Compound  Space group  System  Functional  Remark  Result
monoclinic HfO2  -  Sn_Hf-H_i associate, net spin 0 μB at charge +1 and 1 μB at charge 0  HISS  one charge is never the lowest (negative U); the host also self-traps holes; such values missed their lab check  vertical emission energy if radiative (hole capture at charge 0) 3.67 eV; vertical photoionization energy (hole release from charge +1) 6.50 eV
GaAs  -  Ir_Ga, net spin 1 μB at charge +1 and 2 μB at charge 0  DD-r²SCAN  the spin is unsure; such values missed their lab check  vertical emission energy if radiative (electron capture at charge +1) 0.67 eV; vertical photoionization energy (electron release from charge 0) 0.93 eV; vertical emission energy if radiative (hole capture at charge 0) 0.41 eV; vertical photoionization energy (hole release from charge +1) 0.68 eV
α-Al2O3  -  Li_Al, net spin 2 μB at charge +2 and 1 μB at charge +1  r2SCAN  the spin is unsure; one charge would lose its carrier to a band; such energies were too low in their lab check  vertical emission energy if radiative (electron capture at charge +2) 6.70 eV; vertical photoionization energy (hole release from charge +2) 0.45 eV
β-Ga2O3  C2/m  Au_Ga, on the Ga site with 6 O neighbours at a mean 2.00 Å, net spin 0 μB at charge 0 and 1 μB at charge -1  r2SCAN  the host also self-traps holes; such energies were too low in their lab check  vertical emission energy if radiative (hole capture at charge -1) 1.26 eV
InP  -  Pd_In, net spin 2 μB at charge -1 and 1 μB at charge -2  HISS  the spin is unsure; such values missed their lab check  vertical emission energy if radiative (electron capture at charge -1) 0.15 eV; vertical photoionization energy (electron release from charge -2) 0.50 eV; vertical emission energy if radiative (hole capture at charge -2) 1.23 eV; vertical photoionization energy (hole release from charge -1) 1.58 eV
hexagonal La2O3  P-3m1  Sn_La, net spin 0 μB at charge +1 and 1 μB at charge 0, in a metastable form at charge +1  r2SCAN  one charge is never the lowest (negative U); the host also self-traps holes; such energies were too low in their lab check  vertical emission energy if radiative (hole capture at charge 0) 0.94 eV; vertical photoionization energy (hole release from charge +1) 3.37 eV
4H-SiC  P63mc  vacancy of Si next to interstitial H, on the quasi-cubic site of Si, net spin 1 μB at charge -2 and 0 μB at charge -3  HISS  such values missed their lab check  vertical emission energy if radiative (electron capture at charge -2) 0.21 eV; vertical photoionization energy (electron release from charge -3) 1.15 eV; vertical emission energy if radiative (hole capture at charge -3) 2.53 eV; vertical photoionization energy (hole release from charge -2) 3.47 eV
ordered Hf0.5Zr0.5O2  Pc  C_O-H_i associate, on the O site with 2 Hf + 1 Zr neighbours at a mean 2.11 Å, net spin 1 μB at charge +2 and 0 μB at charge +1, in a metastable form at charge +1  DD-r²SCAN  it has rearranged away from the named sites; one charge is never the lowest (negative U); the host also self-traps holes; such values missed their lab check  vertical emission energy if radiative (hole capture at charge +1) 1.64 eV; vertical photoionization energy (hole release from charge +2) 3.90 eV